Simulation summary

* Mn at the Σ11 (113)[1-10] symmetric tilt grain boundary in fcc Cu, replacing Cu, 3.14 solute atoms per nm²: LDA + Landauer transport (remark: the same calculation in r2SCAN missed its lab check on pure metals' clean boundaries; what a magnetic solute adds depends strongly on the functional; may not be converged) specific resistance added to the clean boundary's 0.177 fΩ m², specific resistance 0.241 fΩ m², mean electron reflection probability 21.5 %, Landauer conductance per area 0.8927 ×10¹⁵ S/m²